DFT results

monoclinic C8H18N4O6 (P21/c, #14) by r²SCAN+rVV10 shifted to the HSE06 gap → static index of refraction (electronic only) 1.59, ε_inf 2.54, optical constant n at 589 nm 1.61, optical birefringence (λ → ∞) 0.161, Δn(589 nm) 0.170, Abbe no. 53
orthorhombic Cu4 Ni1 Sn1 (Pmmn, #59) by r²SCAN → reflectivity at 450 nm 58 %, reflectivity at 550 nm 63 %, reflectivity at 633 nm 64 %, reflectivity at 650 nm 64 %